[r²SCAN] tetragonal Ag1 Ca1 Sr1 [I4mm], (100) face, 3.8 Å thick film (remark: doubtful: the cells may differ in a second way, such as a distortion that only some of them made, so their differences needn't come from the stated change): near-Fermi-level density of states (DOS, window half-width ≈ 0.2 eV) = 0.424 states/eV per atom
[LDA] tetragonal Mo4 Si10 V1 [I4/mmm]: near-Fermi-level density of states (DOS, window half-width ≈ 0.4 eV) = 0.218 states/eV per atom
[r²SCAN] tetragonal Hf4 In1 Sn1 [P4/mcc], (101) face, 6.5 Å thick film: surface energy γ = 1.59 J m-2
[MACE-MPA-0 (machine-learned potential)] tetragonal Cu1 Hf1 Mo1 Ti1 [P4mm]: E_f = -0.14 eV per atom
[LDA] tetragonal Ca1 Ge2 Mn1 Ru1 [I4̄m2], (100) face, 8.0 Å thick film: near-Fermi-level density of states (DOS, window half-width ≈ 0.2 eV) = 0.683 states/eV per atom, spin polarisation near the Fermi level = -18.31 %, highest spin magnetic moment among all atomic sites = 3.077 μB
[HSE06] RbPS3 [Immm], (110) surface, 21.4 Å film: conduction band minimum below the vacuum level = 2.85 eV
[optPBE-vdW] Ta4Nb2MoWCo4 [Amm2] (remark: doubtful: it includes the strain energy of another functional's geometry): mixing enthalpy with respect to Fmm2 Ta₂NbMoCo₂ and Fmm2 Ta₂NbWCo₂ = -0.246 meV/atom
[HISS] CaHgBr2 [R-3m], (11-20) surface, 4.1 Å film: computed bandgap = 3.91 eV
[HSE06] cubic Ag1 Co4 Hf1 [F4̄3m], point defect Rh_Co, 1-in-16 replacement (remark: doubtful: the cell isn't fully relaxed): substitution energy E_sub = -0.91 eV
[PET-OMat-S (machine-learned potential)] beta-W-type Nb₃In, vanadium dopant on a Nb site, 1-in-24 replacement: substitution energy E_sub = 0.27 eV
[HSE06] BaYNO [Pca21], (100) surface, 3.6 Å film: average nearest-neighbor distance = 2.247 Å, z_max − z_min of the slab's atomic positions = 1.617 Å, shortest nearest-neighbor distance = 2.152 Å
[rVV10] Li6Zn5Sn [Immm]: near-Fermi-level density of states (DOS, window half-width ≈ 0.4 eV) = 0.266 states/eV per atom
[SCAN+rVV10] Cs2BaCd2Te4 [C2/m]: electron effective mass m* = 0.24 m0
[r²SCAN] monoclinic Co7 Hf3 Ni2 [C2/m], point defect Zn_Ni, 1-in-6 replacement: near-Fermi-level density of states (DOS, window half-width ≈ 0.4 eV) = 0.815 states/eV per atom, spin polarisation near the Fermi level = -39.24 %, cell spin magnetic moment = 25.8 μB, highest spin magnetic moment among all atomic sites = 1.579 μB
[r²SCAN+rVV10] orthorhombic ferrous selenate [Pmn2₁], (100) face, 11.9 Å thick film (remark: not the ground state): highest spin magnetic moment among all atomic sites = 3.524 μB
[PBEsol] tetragonal Ir1 O4 Ru1 [I4₁md]: aggregate compressional wave velocity V_P = 6.732 km/s, transverse sound velocity v_t of the polycrystalline aggregate = 3.299 km/s, Debye temperature from elastic constants = 505.5 K
[HISS] tetragonal Ca1 Rh1 Si1 [P4/nmm], (100) face, 14.3 Å thick film: near-Fermi-level density of states (DOS, window half-width ≈ 0.2 eV) = 0.373 states/eV per atom
[AM05] tetragonal Mo1 Nb2 Si2 [P4/mbm], point defect Ta_Mo, 1-in-6 replacement (remark: doubtful: it includes the strain energy of another functional's geometry): substitution energy E_sub = -0.43 eV
[r²SCAN+rVV10] hexagonal Co3 Si1 [P6₃/mmc], point defect Cr_Co, 1-in-18 replacement: spin polarisation near the Fermi level = -53.92 %, cell spin magnetic moment = 24.29 μB, highest spin magnetic moment among all atomic sites = 2.131 μB
[HSE06+D3] orthorhombic (pentafluorophenyl)silver(I) [Cmcm], point defect B_C (site 1 of 4), x_B = 8.33% (remark: doubtful: two programs disagree under rVV10): cell spin magnetic moment = 1 μB
[PBEsol] monoclinic Mg1 O8 Ta2 Ti1 [C2], point defect Al_Ti, 1-in-4 replacement: cell spin magnetic moment = 0.996 μB, highest spin magnetic moment among all atomic sites = 0.159 μB
[r²SCAN] D019 WIr₃ [P6₃/mmc], (101̄1) face, 6.4 Å thick film (remark: doubtful): near-Fermi-level density of states (DOS, window half-width ≈ 0.2 eV) = 0.863 states/eV per atom
[LDA] orthorhombic ordered In₀.₆Ga₀.₄P [Imm2], (010) face, 10.1 Å thick film (remark: doubtful: it includes the strain energy of another functional's geometry): surface energy γ = 0.87 J m-2
[PET-MAD-S 1.6 (machine-learned potential)] BaSrMgPd [R3m], neutral Pd-on-Sr antisite, 28-atom cell, from the pure elements: ΔE_f = 0.57 eV